PET-OMAD-S (machine-learned potential) run on half-Heusler TiPtGe in F-43m, +1.5% uniaxial strain along [110] finished: energy relative to the unstrained cell = 2.055 meV/atom, uniaxial stress, positive in tension = 2.566 GPa
CHGNet 0.3.0 (machine-learned potential) run on AlBN2 in R3m, #160, under uniaxial strain of +1.6% in the [0001] direction, other dimensions fixed finished: energy relative to the unstrained cell = 3.220 meV/atom, uniaxial stress, positive in tension = 8.219 GPa
GFN1-xTB (tight binding) run on ordered Sn0.5Ge0.25Si0.25 in R3m, #160, (0001)-plane biaxial strain: +1.5% finished: energy relative to the unstrained cell = 3.854 meV/atom, mean in-plane stress, positive in tension = 1.374 GPa
DFT-LDA run on InAl4P4Sb in R3m, +1.5% uniaxial strain along [11-20] finished: energy relative to the unstrained cell = 1.708 meV/atom, uniaxial stress, positive in tension = 1.606 GPa
GGA-PBEsol run on Li2AgBiBr6 in R3, +3% biaxial strain in the (0001) plane finished: energy relative to the unstrained cell = 5.512 meV/atom, mean in-plane stress, positive in tension = 1.071 GPa
r²SCAN run on AcAg2BS4 in I222, #23, under uniaxial strain of -2.4% in the [100] direction finished: energy relative to the unstrained cell = 2.670 meV/atom, uniaxial stress, positive in tension = -1.758 GPa
WC run on ordered Mg0.5Zn0.5Se in P-4m2, #115, (001)-plane biaxial strain: +1.5% finished: energy relative to the unstrained cell = 1.874 meV/atom, mean in-plane stress, positive in tension = 0.789 GPa
MACE-MPA-0 (machine-learned potential) run on ordered In0.2Sc0.2Al0.6N in R3m, #160, under uniaxial strain of -1.2% in the [0001] direction finished: energy relative to the unstrained cell = 1.535 meV/atom, uniaxial stress, positive in tension = -3.273 GPa
CHGNet 0.3.0 (machine-learned potential) run on cubic zirconium(IV) carbide, under uniaxial strain of +2% in the [111] direction finished: energy relative to the unstrained cell = 3.707 meV/atom, uniaxial stress, positive in tension = 4.212 GPa
Tersoff (force field) run on Ge3Si in P3m1, -2% biaxial strain in the (0001) plane finished: energy relative to the unstrained cell = 10.94 meV/atom, mean in-plane stress, positive in tension = -4.107 GPa
GGA-PBEsol run on L10 AuCu, under uniaxial strain of -2% in the [100] direction (remark: doubtful) finished: energy relative to the unstrained cell = 2.949 meV/atom
vdW-DF2 run on ordered Ge0.5Si2Sn0.5C2 in I-4, #82, under uniaxial strain of +1.5% in the [001] direction, other dimensions fixed finished: energy relative to the unstrained cell = 2.344 meV/atom, uniaxial stress, positive in tension = 3.642 GPa